PBEsol, at the ground state's structure run on hexagonal barium chlorophosphate (Ba₅(PO₄)₃Cl) [No. 176] finished: estimated depth of the Ce³⁺ 5d level below the conduction band edge = 1.62 eV
r2SCAN+U, at the ground state's structure run on monoclinic Nb₂Ba₂O₇ [No. 12] finished: estimated depth of the Ce³⁺ 5d level below the conduction band edge = 0.33 eV
PBEsol, at the ground state's structure run on cubic Sc₅Gd₃O₁₂ [No. 230] finished: estimated depth of the Ce³⁺ 5d level below the conduction band edge = 0.30 eV
r2SCAN+U, at the ground state's structure run on perovskite lanthanum lutetium oxide, site: Lu finished: estimated depth of the Ce³⁺ 5d level below the conduction band edge = 0.79 eV
r2SCAN+U, at the ground state's structure run on rhombohedral GdLi₃I₃Br₃ [No. 146] finished: estimated depth of the Ce³⁺ 5d level below the conduction band edge = 0.64 eV
PBEsol, at the ground state's structure run on tetragonal PtGd₂BaO₅ [No. 127] finished: estimated depth of the Ce³⁺ 5d level below the conduction band edge = 0.31 eV
r2SCAN+U, at the ground state's structure run on fresnoite (TiBa₂Si₂O₈) finished: estimated depth of the Ce³⁺ 5d level below the conduction band edge = 0.27 eV
PBEsol, at the ground state's structure run on Al₅La₃O₁₂ garnet finished: estimated depth of the Ce³⁺ 5d level below the conduction band edge = 0.27 eV
r2SCAN+U, at the ground state's structure run on cubic lutetium(III) oxide (Lu₂O₃) [No. 206] finished: estimated depth of the Ce³⁺ 5d level below the conduction band edge = 0.54 eV
r2SCAN+U, at the ground state's structure run on barite (barium sulfate) finished: estimated depth of the Ce³⁺ 5d level below the conduction band edge = 2.35 eV
r2SCAN+U, at the ground state's structure run on Na3GdI3Br3 [R3] finished: estimated depth of the Ce³⁺ 5d level below the conduction band edge = 0.71 eV